1. W(110), with half a layer of O in threefold hollows (2×1), recoil ejection of O from the surface, kick 50° from the outward normal at a random open azimuth to the O atom, which has 3 O-W bonds to the surface and is outermost, 1.13 nm² cell at 0 K, one trajectory after a recoil of 9.075 eV: r²SCAN molecular dynamics O kinetic energy perpendicular to the surface at 8.17 fs 2.36 eV, O kinetic energy perpendicular to the surface at 20.85 fs 0.92 eV, O kinetic energy perpendicular to the surface at 38.23 fs 0.50 eV, O kinetic energy perpendicular to the surface at 60.04 fs 0.58 eV, O kinetic energy perpendicular to the surface at 77.02 fs 0.60 eV, O kinetic energy perpendicular to the surface at 97.14 fs 0.57 eV